First-principles data

GdTaO4 (P2/c), Si on the O site (4-fold site), site fraction 1/16; DFT (PBEsol); a-axis length: 5.106 Å; unit-cell parameter b: 5.532 Å; c lattice constant: 5.667 Å; average distance from the dopant site to its nearest neighbor: 1.814 Å; relative change in mean atomic volume: 6.167 %
SnGe5Si8 (Imm2), As substituting for Ge (site 3 of 5), 1 in 10; DFT (r2SCAN); a-axis length: 3.952 Å; unit-cell parameter b: 3.959 Å; c lattice constant: 39.19 Å; average distance from the dopant site to its 4 nearest neighbors: 2.471 Å; relative change in mean atomic volume: -0.061 %
Ti4CSb2P (P-3m1), Pb on the Sb site, site fraction 1/8; DFT (r2SCAN); a-axis length: 3.394 Å; c lattice constant: 13.23 Å; average distance from the dopant site to its 6 nearest neighbors: 2.925 Å; relative change in mean atomic volume: 0.453 %
Ba3ZrRu2O9 (P6_3/mmc), Mo on the Ru site, site fraction 1/4; DFT (r2SCAN); a-axis length: 5.822 Å; c lattice constant: 14.29 Å; average distance from the dopant site to its 6 nearest neighbors: 1.959 Å; relative change in mean atomic volume: 0.797 %
rock-salt YN, La on the Y site, site fraction 1/27; DFT (r2SCAN); a-axis length: 4.912 Å; average distance from the dopant site to its 6 nearest neighbors: 2.532 Å; relative change in mean atomic volume: 1.020 %
Ti2Ag5 (I4/mmm); DFT (r2SCAN); a-axis length: 2.922 Å; c lattice constant: 28.19 Å; mass density: 8.765 g/cc; mean distance to the closest neighbouring atom: 2.862 Å; minimum nearest-neighbour distance: 2.791 Å
KH4F5 (I4_1/a); hybrid DFT (HSE06); a-axis length: 6.370 Å; vs measured: a = 6.384, c = 13.227 Å (scheelite type, single crystal, single-crystal X-ray diffraction)
SrZnO2 (R-3m), P substituting for O, 1 in 14; DFT (r2SCAN); a-axis length: 3.849 Å; c lattice constant: 18.31 Å; average distance from the dopant site to its nearest neighbor: 2.083 Å; relative change in mean atomic volume: 3.628 %
ZrSiP2 (Pm); DFT (r2SCAN); a-axis length: 3.719 Å; unit-cell parameter b: 3.637 Å; c lattice constant: 5.347 Å; β angle of the conventional unit cell: 110.0 degrees
MgPd2Cu (P4/mmm), Zn on the Pd site, site fraction 1/16; DFT (r2SCAN); a-axis length: 4.034 Å; c lattice constant: 3.503 Å; average distance from the dopant site to its 14 nearest neighbors: 2.836 Å; relative change in mean atomic volume: 0.368 %
Mg2AgInTe4 (I-42m), Ge substituting for In, 1 in 4; DFT (r2SCAN); a-axis length: 6.519 Å; c lattice constant: 12.73 Å; average distance from the dopant site to its 4 nearest neighbors: 2.760 Å; relative change in mean atomic volume: -0.461 %
Y3Sc2GaN6 (Cm); hybrid DFT (HSE06); a-axis length: 14.46 Å; unit-cell parameter b: 3.330 Å; c lattice constant: 6.716 Å
TiRh3In2 (P4/mmm); DFT (r2SCAN); a-axis length: 3.087 Å; c lattice constant: 10.05 Å; mass density: 10.17 g/cc; mean distance to the closest neighbouring atom: 2.705 Å; mean bond length at the Ti site for 8-fold coordination: 2.629 Å
BaZn2GeSi (I4mm), Sr on the Ba site, site fraction 1/5; DFT (r2SCAN); a-axis length: 4.489 Å; c lattice constant: 10.29 Å; average distance from the dopant site to its 18 nearest neighbors: 3.449 Å; relative change in mean atomic volume: -1.241 %
Cs2PdI2Cl4 (I4/mmm), K on the Cs site, site fraction 1/8; DFT (r2SCAN); a-axis length: 8.190 Å; c lattice constant: 8.894 Å; average distance from the dopant site to its 18 nearest neighbors: 4.032 Å; relative change in mean atomic volume: -1.052 %
Ag2IrF6 (P-31m), Pb on the Ag site, doped with 25% lead; DFT (r2SCAN); a-axis length: 5.766 Å; c lattice constant: 4.726 Å; average distance from the dopant site to its 6 nearest neighbors: 2.444 Å; relative change in mean atomic volume: 2.875 %